the reaction CH3OH* → CH2OH* + H* on Ru(10-15) precovered with 8.9 O per nm², 1.35 nm² cell
functional: harmonic transition-state theory on rev-vdW-DF2
remark: this method missed its lab check on clean surfaces' barriers; the layer rearranges into a higher form than its reference, and a lower one may exist; the search may have missed a lower arrangement of the layer; any barrier to entering the layer is left out
base-10 logarithm of the reaction probability per incident gas molecule at 300 °C, if not blocked by the layer: -2.9